DFT results

## AlIn2As2Sb (#119)
PET-OMat-S (machine-learned potential) results
bulk modulus: 49 GPa